DFT results

1. AlN3Y4 in P6_3/mmc, #194: r²SCAN (remark: metallic, and in good metals electrons carry most of the heat) Pugh ratio (K/G) 1.45, longitudinal elastic wave velocity (vl) 6.75 km s⁻¹, shear sound velocity 4.05 km s⁻¹, mean sound speed 4.48 km s⁻¹, Debye characteristic temperature 514 K, minimum lattice contribution to the thermal conductivity 1.2 W/(m K)
2. CuCoFeF6 in P42nm: r²SCAN+U shifted to the HSE06 gap calculated blueshift of the absorption onset from the bandgap 0.01 eV, direct optical absorption onset E_onset at 10 μm⁻¹ 1.34 eV, 589 nm absorption coefficient due to k-conserving transitions 2.1 per μm, theoretical maximum power conversion efficiency of a 0.5 μm thick solar cell from direct absorption 21.6 %
3. Ga2Sn3Sr2 in Cmcm, #63: r²SCAN optical dielectric constant (real part, 633 nm) -2.6, Im(ε) at 633 nm 19
4. sodalite-type Al3ClLi4O12Si3: r²SCAN dE_g/dP 102 meV/GPa, calculated change in band gap per unit volumetric strain -5.96 eV, calculated volume deformation potential of the minimum direct band gap -5.96 eV, incompressibility K 58.7 GPa